formula	case	theory	remark	¹¹⁵In quadrupolar coupling constant C_Q [MHz]
amorphous InGaZnO<sub>4</sub>	In atom (bonded to 5 O; 3.72 Å from the defect) at an O vacancy holding one H (charge -1; as H on metal; the missing O was bonded to 1 Ga and 3 Zn; nearest metals Zn at 1.8 Å, Zn at 1.9 Å, Zn at 2.0 Å, Ga at 3.0 Å and In at 3.3 Å)	LAK on r²SCAN geometries	such values missed their lab check, which had only other elements; a learned potential made the glass; it may ionize in a larger cell; metals trap two of the electrons, and in HSE06 such forms are almost never as stable as charge +1; the sign means little, as η is near 1	311